Computed values

Calculations on orthorhombic Au3Ho (Pmmn) with DFT (r2SCAN) yield a reflectance (450 nm) of 48 %, a reflectance (550 nm) of 60 %, a reflectance (633 nm) of 65 % and a reflectance (650 nm) of 64 %. Calculations on Sr4Ag (Pm-3m) with DFT (r2SCAN) yield a reflectance (450 nm) of 56 %, a reflectance (550 nm) of 71 %, a reflectance (633 nm) of 71 % and a reflectance (650 nm) of 71 %. Calculations on Ca2Pt4Sn3Bi (P-4m2) with DFT (r2SCAN) yield a reflectance (450 nm) of 40 %, a reflectance (550 nm) of 56 %, a reflectance (633 nm) of 63 % and a reflectance (650 nm) of 63 %. Calculations on cubic ScYZn4 (F-43m) with DFT (r2SCAN) yield a reflectance (450 nm) of 35 %, a reflectance (550 nm) of 58 %, a reflectance (633 nm) of 64 % and a reflectance (650 nm) of 65 %. With DFT (r2SCAN), we obtain for tetragonal C4TaTi4 (I4/m) a reflectance (450 nm) of 43 %, a reflectance (550 nm) of 50 %, a reflectance (633 nm) of 54 % and a reflectance (650 nm) of 54 %. Calculations on hexagonal Rh3Sc5 (P63/mcm) with DFT (r2SCAN) yield a reflectance (450 nm) of 51 %, a reflectance (550 nm) of 47 %, a reflectance (633 nm) of 53 % and a reflectance (650 nm) of 54 %. Calculations on cubic N8ScZr6 (Fm-3m) with DFT (r2SCAN) yield a reflectance (450 nm) of 23 %, a reflectance (550 nm) of 12 %, a reflectance (633 nm) of 18 % and a reflectance (650 nm) of 17 %. With DFT (r2SCAN), we obtain for monoclinic AgMg8Pd2 (C2/m) a reflectance (450 nm) of 74 %, a reflectance (550 nm) of 74 %, a reflectance (633 nm) of 68 % and a reflectance (650 nm) of 67 %.